Computed values

Crystal & System & Functional & Pull-back force on O at 74.47 fs [eV/Å] & Pull-back force on O at 101.75 fs [eV/Å] \\
\hline
α-cristobalite SiO2(101) with 4.9 Si-H per nm² & recoil ejection of O from the surface, outward normal impulse on the oxygen atom, bound to the surface via 2 silicon neighbors and recessed 1.34 Å from the highest atom, recoil energy 12.53 eV, one trajectory in a 1.63 nm² cell at 0 K & r2SCAN molecular dynamics & 0.17 & 0.07 \\